{"formula": "Ru2Al3", "sg": "I4/mmm", "case": "antisite disorder, long-range order parameter 0.00, where 1 is ordered and 0 random, atoms at rest, averaged over directions", "xc": "PBEsol + Kubo-Greenwood", "remark": "not checked against measurements; run without spin, though such a defect may be magnetic; the lattice partly rebuilt itself on relaxing; a cell changed shape, which a film might not allow", "residual resistivity ρ0 [uOhm cm]": 212}